DFT results

Q: What does PBE0-D3(BJ)//ωB97X-D3(BJ) give for the gas-phase dissociative ionization e⁻ + GeF → Ge + F⁺ + 2 e⁻ (remark: not checked against measurements; an atom's spin-orbit lowering may be too small)?
A: The thermochemical reaction threshold ΔE(0 K) is 22.61 eV.

Q: What does B2GP-PLYP-D3(BJ)//ωB97X-D3(BJ) give for the gas-phase ion-pair formation e⁻ + VF5 → VF4⁺ + F⁻ + e⁻ (remark: not checked against measurements)?
A: The thermochemical reaction threshold ΔE(0 K) is 9.69 eV.